crystal & space group & system & functional & calculated energy gap [eV] \\
\hline
Y4CSn2 & I4/mmm & - & WC & 0.00 \\
molybdenum chloride MoCl6 & P-31m & 2 GPa & HSE06+D3 & 1.76 \\